Computed values

[PET-MAD-S 1.6 (machine-learned potential)] δ′-NNb, -2% biaxial strain in the (0001) plane (remark: without LO-TO splitting): ω_max(Γ) = 680 1/cm
[Stillinger-Weber (force field)] zinc-blende CdS in F-43m, -1.2% biaxial strain in the (001) plane: total energy per atom referenced to zero strain = 2.733 meV atom⁻¹, average in-plane stress (tensile positive) = -1.494 GPa